{"compound": "clean GaN(10-10)", "system": "P atom (bonded to 3 H, and to Ga of the surface) of intact adsorbed PH3, coverage 1.01 per nm²", "method": "r²SCAN+rVV10", "shortest P–H bond length [Å]": 1.40, "maximum P–H bond length [Å]": 1.42, "distance from adsorbate P to the bonded surface Ga atom [Å]": 2.49, "vertical position with respect to the top non-H surface atom prior to adsorption [Å]": 2.1}